At the r2SCAN level, Hf$_{8}$InGa$_{3}$C$_{4}$ (space group Imm2) shows an E$_{form}$ of -0.9 eV/atom.

According to r2SCAN, Hf3Ti2N5 (space group I4/mmm) has an E$_{form}$ of -1.9 eV/atom.

At the r2SCAN+D3(BJ)-ATM level, Ti$_{2}$NbCN$_{2}$ (space group I4mm) shows an E$_{form}$ of -1.5 eV/atom.

At the PBEsol level, NiCu5 (space group P-3m1) shows an E$_{form}$ of 0.0 eV/atom.

According to HSE06, IrBr$_{3}$ (space group C2/m) (remark: doubtful: it includes the strain energy of another functional's geometry) has an E$_{form}$ of -0.5 eV/atom. Experiment gives it a formation enthalpy of -177.8 kJ/mol (298.15 K).

According to PBEsol+D3, Mg$_{3}$Zn$_{3}$Se$_{4}$O$_{2}$ (space group R32) has an E$_{form}$ of -0.9 eV/atom.

According to rev-vdW-DF2, Al$_{3}$GaTeSeS$_{2}$ (space group Cm) has an E$_{form}$ of -0.7 eV/atom.

According to MACE-MPA-0 (machine-learned potential), Cd2ZrO4 (space group P4322) has an E$_{form}$ of -2.2 eV/atom.

At the HSE06 level, YRu$_{2}$CP (space group Cmcm) (remark: doubtful: it includes the strain energy of another functional's geometry) shows an E$_{form}$ of -0.8 eV/atom.

According to HSE06, α-NiMoO$_{4}$ (space group C2/m) (remark: doubtful: it includes the strain energy of another functional's geometry) has an E$_{form}$ of -1.9 eV/atom. Experimentally, it has a formation enthalpy of -251.3 kcal/mol (298 K).

At the r2SCAN level, KLaZr2O6 (space group C2/m) shows an E$_{form}$ of -3.4 eV/atom.

At the PBEsol level, HfV$_{2}$B$_{6}$ (space group P6/mmm) shows an E$_{form}$ of -0.8 eV/atom.

According to HSE06, Ca$_{2}$NiCuSn$_{4}$ (space group Amm2) (remark: doubtful: it includes the strain energy of another functional's geometry) has an E$_{form}$ of -0.4 eV/atom.

At the PET-OMat-S (machine-learned potential) level, WPd$_{12}$Sn$_{3}$ (space group P4/mmm) shows an E$_{form}$ of -0.4 eV/atom.

According to GAM, VFe$_{2}$SnPb$_{2}$ (space group Amm2) (remark: doubtful: it includes the strain energy of another functional's geometry) has an E$_{form}$ of 0.4 eV/atom.

At the r2SCAN+rVV10 level, InGa$_{2}$AlO$_{6}$ (space group C2/c) (remark: doubtful: it includes the strain energy of another functional's geometry) shows an E$_{form}$ of -2.4 eV/atom.